First-principles data

Task: estimate the r2SCAN with independent particles and HSE06's gap, where absorption reaches 1 per μm result for KMoO₆As in #70 (remark: 0.41 eV above the gap).
Answer: threshold energy hν for an absorption coefficient of 1 per micron 4.59 eV

Q: What does r2SCAN+rVV10 with independent particles and HSE06's gap, at 589 nm give for Cd₂PCl₂ in #14?
A: The birefringence at 589 nm (if below the direct band gap) is 0.049 and the refractive index at 589 nm (for photon energies below the direct gap) is 2.40.

Q: What does DFT (PBE) give for RhLaH₃ in #221?
A: The V/N is 11 Å3/atom.

Q: What does r2SCAN meta-GGA give for TlCa₃H₄ in #123?
A: The site magnetic moment (max.) is 0.20 μ_B, the magnetization is 0.06 T, the spin polarization ratio at the Fermi energy (absolute value) is 53 % and the E(lowest non-FM order) − E(FM) is 1 meV per magnetic atom.

Task: estimate the r2SCAN meta-GGA result for Sc2AlSi2 in P4/mbm.
Answer: mass per unit volume 3.32 g/cc, decomposition energy ΔEd (compound minus competing phases) -25 meV atom⁻¹, cohesive energy per atom 4.94 eV/atom and density of states at the Fermi energy 0.31 per eV per atom

Q: What does r2SCAN meta-GGA give for PtIr₄NiHf₂ in #123?
A: The E_form is -0.8 eV/atom.

Q: What does r2SCAN meta-GGA give for YBC in Cmcm?
A: The a* − b* is -15.

Task: estimate the HSE06 hybrid DFT result for ZnLiSiPN₄ in #82.
Answer: calculated minimum direct band gap 5.37 eV

Task: estimate the r2SCAN+rVV10 result for Tl3SeCl in R3c.
Answer: V/N 34 Å3/atom

Task: estimate the r2SCAN meta-GGA result for Nb₂MgH₄ in #166.
Answer: net spin moment 0.0 μB per atom

Task: estimate the r2SCAN meta-GGA result for W₃Cd₂Rb₂O₁₂ in #146.
Answer: E_form -2.1 eV/atom

Q: What does r2SCAN meta-GGA give for OsGdH₄ in #20?
A: The mass per unit volume is 10.53 g/cc, the decomposition energy ΔEd (compound minus competing phases) is 64 meV atom⁻¹, the cohesive energy per atom is 4.02 eV/atom and the density of states at the Fermi energy is 0.11 per eV per atom.

Q: What does DFT (PBE) give for Bi₂PbCd in #166?
A: The E_form is 0.1 eV/atom.

Q: What does r2SCAN+rVV10 give for HgTlLi₃Te₃ in #25?
A: The lowest optical phonon frequency is 6 1/cm, the frequency of the highest optical mode at the Γ point (LO–TO splitting included) is 353 1/cm and the ν(Tl) for oscillation in unison with its own images is 30 1/cm.

Q: What does r2SCAN+rVV10 give for KAgAl2Cl8 in I-4?
A: The mass per unit volume is 2.70 g/cc and the cohesive energy per atom is 3.58 eV/atom.

Q: What does r2SCAN meta-GGA give for Cr2UO6 in P-31m?
A: The site magnetic moment (max.) is 2.29 μ_B, the magnetization is 0.00 T and the E(lowest non-FM order) − E(FM) is -50 meV per magnetic atom.